Simulation summary

orthorhombic Mg₂YAg (Cmcm, no. 63), neutral Ag_Mg, 32-atom cell by r2SCAN => density of states within about 0.4 eV of the Fermi energy 0.585 states/eV per atom
tetragonal Ta₄CoAl(101) surface (P4/mcc, no. 124), 7.8 Å film by PBEsol => calculated Eg 0.0 eV